First-principles data

We ran r²SCAN+rVV10 on Rb4BP2 (space group R-3m) and found that its D_calc is 2.78 g cm⁻³, its energy above the lowest-energy combination of other phases is 69 meV atom⁻¹, its E_coh per atom is 2.78 eV per atom and its Fermi-level density of states is 0.13 per eV per atom.
When the (103) surface of Cu2MgSi2 (space group I4/mmm) is calculated with DFT-r2SCAN, the work function Φ is 4.6 eV.
When As5B4Ga (space group C2) is calculated with r²SCAN+rVV10, the formation energy per atom is -0.1 eV per atom.
When the (0001) surface of Hf6N9Na2Tl (space group P-31m) is calculated with DFT-PBEsol (remark: may be polar), the E_surf is 1.4 J m⁻².
We ran r²SCAN+rVV10 on LaB9 (space group P-3m1) and found that its formation energy per atom is -0.4 eV per atom.
We ran DFT-HSE06 on Ca2NaTe4Y (space group P2/m) and found that its theoretical smallest direct band-gap energy E_g,dir is 1.46 eV and its bandgap calculated with spin–orbit coupling (SOC) is 1.17 eV.
We ran DFT-r2SCAN on GdLu7Mo12O48 (space group P1) and found that its D_calc is 6.20 g cm⁻³, its energy above the lowest-energy combination of other phases is 8 meV atom⁻¹ and its E_coh per atom is 6.20 eV per atom.
When Ru2TaO6 (space group P42/mnm) is calculated with DFT-r2SCAN, the stabilisation energy of non-collinear magnetic order with respect to the lowest-energy collinear order is 0.0 meV per magnetic atom, the noncollinear stabilization energy with the crystal structure held fixed is 0.0 meV per magnetic atom, the energy gain of noncoplanar order over the lowest coplanar or collinear state is 0.0 meV per magnetic atom, the energy gain of the lowest magnetic state found (collinear or noncollinear) over the trial's own order is 0.0 meV per magnetic atom, the net magnetic moment per magnetic atom with unconstrained spin directions is 0.00 Bohr magnetons and the net magnetization after relaxing the spin orientations is 0.00 T.
When Ba24LaO25 (space group R-3m) is calculated with DFT-r2SCAN, the bulk modulus B_0 is 76 GPa.
When Sr14Sn3As12 (space group R3) is calculated with the study of doping limits (r²SCAN+rVV10, against HSE06's band edges), the n-type doping limit below the conduction band minimum is 0.51 eV and the p-type pinning level E_pin − E_VBM is -0.40 eV.
When AsHf4Ir2Pd2SbSn2 (space group R3m) is calculated with MS2, the formation energy per atom is -0.8 eV per atom.
When CrLaO4Sr (space group I4mm) is calculated with r²SCAN+U, the formation energy per atom is -3.2 eV per atom.
We ran DFT-r2SCAN on Fe4Ni18AlB6 (space group Imm2) (remark: the magnetic order is undecided) and found that its maximum local moment m_max is 3.25 Bohr magnetons, its net magnetization is 0.60 T, its absolute value of the spin polarization at E_F is 33 % and its energy gain of the FM state over the most stable alternative spin configuration is 3 meV per magnetic atom.
We ran DFT-r2SCAN on Na2LaAcO2N2H2 (space group P-3m1) and found that its theoretical smallest direct band-gap energy E_g,dir is 2.33 eV.
When CrIn11O48W12 (space group Fmmm) is calculated with r²SCAN+U, the magnetic moment is 0.2 μ_B/atom.
When Hf12O23 (space group P1) is calculated with SCAN, the formation energy per atom is -3.6 eV per atom.